Calculations on indium metaphosphate (P-1) with derived from a search for surface states (r2SCAN) (remark: may differ on a face or cut of like energy) yield a semilocal E_g(surface)/E_g(bulk) of 45 %.
With DFT (PBEsol), we obtain for the (110) surface of Fe2GeSi (P4/mmm) (no spin) a surface energy γ of 1.57 J m-2.
With r2SCAN meta-GGA, we obtain for a neutral Cu vacancy defect (VCu) in Cu2BeGeTe4 (I-4) a total magnetic moment change ΔM upon vacancy formation of 0.00 Bohr magnetons.
Calculations on the (10-1) surface of Ba2SiTe4 (P21/m) with r2SCAN meta-GGA yield an ionization potential (IP) of 4.21 eV.
Calculations on WAl6 (Cmcm) with r2SCAN+rVV10 yield a density ρ of 4.93 g cm⁻³, an energy above the lowest-energy combination of other phases of 132 meV per atom, a cohesive energy of 4.42 eV/atom and a total DOS at the Fermi energy of 0.36 per eV per atom.
With the study of adsorption in HSE06+D4 (starting from r2SCAN+rVV10's structures), we obtain for a (001)-oriented surface of CuTe2I (P2_1/c) a HSE06-D4 adsorption energy of CO of -0.15 eV.
Calculations on Ba7MgRu16O48 (P31m) with r2SCAN meta-GGA yield an atomic volume of 14.8 Å3/atom.
With r2SCAN meta-GGA, we obtain for SrGa2B2O7 (Cmcm) an elongation of the equilibrium morphology of 1.171, a flatness of the equilibrium crystal shape of 1.03, a fraction of the Wulff shape covered by the predominant {hkl} family of 36 %, an area-weighted mean surface energy from the Wulff construction of 1.07 J m-2, an E_form (5 nm NP) of -2.470 eV/atom and a particle sphericity from the Wulff construction of 0.93.
Calculations on the (110) surface of CaSn4Te5 (I4/mmm) (against: InP) with r2SCAN+rVV10 (remark: about 0.8 eV more on a face of like energy) yield a semilocal IP of 3.98 eV and an electron affinity at the semilocal level of 3.58 eV.
Calculations on Sn2Ge3Te5 (R3m) with r2SCAN+rVV10 yield a bulk modulus K of 35 GPa.
With r2SCAN meta-GGA, we obtain for a neutral W vacancy in LaWN3 (R3c) a total magnetic moment change ΔM upon vacancy formation of 0.00 Bohr magnetons.
With r2SCAN+rVV10, we obtain for Sr2HgSe3 (Cc) an atomic volume of 28.8 Å3/atom.
With r2SCAN meta-GGA, we obtain for ThCoSi3 (I4mm) a density ρ of 7.63 g cm⁻³, an energy above the lowest-energy combination of other phases of -19 meV per atom, a cohesive energy of 5.57 eV/atom and a total DOS at the Fermi energy of 0.31 per eV per atom.
With r2SCAN+U, we obtain for AlVO3 (R3c) a density ρ of 4.48 g cm⁻³ and an energy above the lowest-energy combination of other phases of 42 meV per atom.
Calculations on ZrGe (Pnma) with r2SCAN meta-GGA yield a formation energy from the elements of -0.88 eV/atom.
Calculations on a (11-1)-oriented surface of Ca2Ir2Si (C2/c) with the study of a molecule's splitting in DFT (r2SCAN, on a path from the gas that only a learned potential relaxed) (remark: on (11−1)) yield a kinetic barrier to dissociative adsorption of H2 gas with the r2SCAN meta-GGA of 0 eV.
With a search for surface states (r2SCAN+rVV10), we obtain for TlTeS (P2_1/c) (remark: may differ on a face or cut of like energy; a narrow gap among heavy atoms, without spin-orbit coupling) a semilocal-DFT surface bandgap of 0.29 eV.
Calculations on CoPd3 (Pnma) with r2SCAN meta-GGA yield a max. atomic moment of 2.34 Bohr magnetons, a magnetisation μ_0M of 0.62 T, an abs((N_↑ − N_↓)/(N_↑ + N_↓)) at E_F of 55 % and an energy advantage of parallel spin alignment over the best alternative arrangement of 24 meV per magnetic atom. As measured, CoPd3 (phase not stated) has a saturation moment per atom of 0.84 μB. As measured, CoPd3 (phase not stated) has an ordered moment of 2 μB (for Co, neutron diffraction).
With r2SCAN+U, scaled to measurement, we obtain for cesium magnesium trichloride (P6_3/mmc) a Mn²⁺ luminescence energy from r2SCAN+U of 1.83 eV.
With r2SCAN meta-GGA, we obtain for a (10-10)-oriented surface of SrPd6As4 (P-6m2) a surface energy γ of 0.75 J m-2.
Calculations on Cd2Si2AsP3 (C2) with r2SCAN+rVV10 yield an atomic volume of 21.6 Å3/atom.
With r2SCAN+rVV10, we obtain for ScNiSn (Pnma) a density ρ of 6.92 g cm⁻³, an energy above the lowest-energy combination of other phases of -5 meV per atom, a cohesive energy of 4.87 eV/atom and a total DOS at the Fermi energy of 0.44 per eV per atom.
Calculations on Sr5Bi2O2 (Ima2) with HSE06 hybrid DFT yield a calculated band gap E_g of 1.55 eV.
With the study of a defect in DD-RSH-CAM (on r2SCAN+rVV10's structures), we obtain for S vacancy in Zn2In2S5 (R3m) a DD-RSH-CAM depth of the deepest anion vacancy defect level, measured from the nearer of the VBM and CBM of 0.53 eV and a DD-RSH-CAM donor ionization energy of 0.53 eV.